Within r²SCAN+rVV10, monoclinic P21/c Hf0.25Zr0.75O2 (zero pressure, one Zr24Hf8O64 SQS) is found to have a mean Z* of Hf of 5.21 e, a mean Z* of Zr of 5.28 e and a mean Z* of O of -2.63 e. Within r²SCAN+rVV10, polar orthorhombic (Pca21) Hf0.5Zr0.5O2 with uncompensated vacancies on 4.69% of the O sites (stress-free, one quasi-random Hf16Zr16O61 cell) is found to have a mean Z* of Hf of 5.30 e, a mean Z* of Zr of 5.02 e and a mean Z* of O of -2.71 e. Pca2₁ HfO2 ((101)-oriented film, +2% biaxial strain) was studied in r²SCAN+rVV10, where its mean Z* of Hf equals 5.21 e and its mean Z* of O equals -2.60 e. the monoclinic P21/c phase of HfO2 with 1.56% uncompensated vacancies on the O sublattice (Hf32O63 cell, energetically most favorable orientation of this phase when held to the polar phase's (111) plane at +2% equibiaxial strain) was studied in r²SCAN+rVV10, where its mean Z* of Hf equals 5.12 e and its mean Z* of O equals -2.60 e. Within r²SCAN+rVV10, monoclinic P21/c Hf0.5Zr0.5O2 (lattice-matched to the polar phase's (011) plane under +3% biaxial strain, own minimum-energy orientation, cation disorder from a single Hf16Zr16O64 SQS) is found to have a mean Z* of Hf of 5.20 e, a mean Z* of Zr of 5.27 e and a mean Z* of O of -2.62 e. monoclinic HfO2, space group P21/c, anion-doped with nitrogen (3.12% of anion sites) and containing 1.56% compensating oxygen vacancies (Hf32O61N2 cell, energetically most favorable orientation of this phase when held to the polar phase's (111) plane at -2% equibiaxial strain) was studied in r²SCAN+rVV10 (remark: the monoclinic phase is strongly distorted), where its mean Z* of Hf equals 5.14 e, its mean Z* of N equals -3.09 e and its mean Z* of O equals -2.59 e. O-deficient orthorhombic Pca2_1 HfO2 with uncompensated vacancies on 3.12% of the O sites ((001) film, biaxial misfit strain -2%, Hf32O62 computational cell) was studied in r²SCAN+rVV10, where its mean Z* of Hf equals 5.14 e and its mean Z* of O equals -2.65 e. polar orthorhombic (Pca21) HfO2 with N on 3.12% of the anion sites and F on 3.12% of the anion sites (stress-free, Hf32O60N2F2 cell) was studied in r²SCAN+rVV10, where its mean Z* of Hf equals 5.17 e, its mean Z* of N equals -3.14 e, its mean Z* of O equals -2.60 e and its mean Z* of F equals -1.60 e.